Simulation summary

We ran PBE on cubic YB₆ (yttrium hexaboride) in Pm3̄m and found that its average DOS within approximately ±0.4 eV of the Fermi level is 0.123 states/eV per atom.

When a neutral Ti monovacancy in 1T-titanium disulfide (27-atom simulation cell) is calculated with LDA (remark: doubtful: the cell, or its vacuum, may be too small for this result), the average DOS within approximately ±0.4 eV of the Fermi level is 0.145 states/eV per atom.

When trigonal WVS₂Se₂ in P3m1 is calculated with PBEsol, the average DOS within approximately ±0.4 eV of the Fermi level is 0.305 states/eV per atom, the spin polarisation in the vicinity of the Fermi level is -17.63 % and the maximum atom-resolved spin moment is 0.854 μB.

We ran r2SCAN on orthorhombic Sn₅CGe₄ in Imm2 and found that its average DOS within approximately ±0.4 eV of the Fermi level is 0.082 states/eV per atom.

When N incorporated on the C sublattice in rhombohedral HfZrC₂ in R3̄m (1-in-14 replacement) is calculated with AM05, the average DOS within approximately ±0.4 eV of the Fermi level is 0.147 states/eV per atom.

We ran r2SCAN on shandite-type Ni₃Sn₂S₂ (remark: doubtful) and found that its average DOS within approximately ±0.4 eV of the Fermi level is 0.430 states/eV per atom.

When the neutral Zr self-interstitial in tetragonal ZrGeSb in P4/nmm (24-atom simulation cell) is calculated with LAK, the average DOS within approximately ±0.4 eV of the Fermi level is 0.265 states/eV per atom.

When SrCuP in P63/mmc is calculated with LAK, the average DOS within approximately ±0.4 eV of the Fermi level is 0.087 states/eV per atom.

When Ti2CrN3 in Immm is calculated with PBEsol, the average DOS within approximately ±0.4 eV of the Fermi level is 0.404 states/eV per atom, the spin polarisation in the vicinity of the Fermi level is -9.85 % and the maximum atom-resolved spin moment is 1.756 μB.

We ran r²SCAN+rVV10 on a neutral Nb monovacancy in tetragonal ZrNbCN in P4/mmm (32-atom simulation cell) and found that its average DOS within approximately ±0.4 eV of the Fermi level is 0.334 states/eV per atom.

When trigonal WSiC₂ in P3m1 is calculated with rVV10, the average DOS within approximately ±0.4 eV of the Fermi level is 0.394 states/eV per atom.

We ran r2SCAN on orthorhombic AlSb (aluminum antimonide) in Cmcm and found that its average DOS within approximately ±0.4 eV of the Fermi level is 0.330 states/eV per atom.

We ran PBEsol on a 2D sheet of GeMoO₃ (remark: doubtful) and found that its average DOS within approximately ±0.4 eV of the Fermi level is 0.452 states/eV per atom.

When a neutral Si interstitial in Y2Sc2Si3 in P-6m2 (28-atom cell) is calculated with LDA, the average DOS within approximately ±0.4 eV of the Fermi level is 0.618 states/eV per atom.

We ran PBEsol on Hf incorporated on the Ta sublattice (site 3 of 3) in orthorhombic Ta₆NbC₇ in Immm (dopant: Hf, 16.7%) and found that its average DOS within approximately ±0.4 eV of the Fermi level is 0.306 states/eV per atom.

When a neutral Si monovacancy (next to 4 C) in trigonal GeSi₃C₃Sn in P3m1 (32-atom simulation cell) is calculated with RPBE, the average DOS within approximately ±0.4 eV of the Fermi level is 0.162 states/eV per atom.